compound, symmetry, system, functional, result
CaGeSi, R3m, "(11-20) facet, 5.9 Å thick layer", PBE, DOS within ~0.2 eV of E_F 0.758 states/eV per atom
CoCu5, P2/m, "(001) facet, 6.2 Å thick layer", RPBE, DOS within ~0.2 eV of E_F 0.837 states/eV per atom; spin polarisation in the vicinity of the Fermi level -55.00 %; largest atomic spin magnetic moment 1.456 μ_B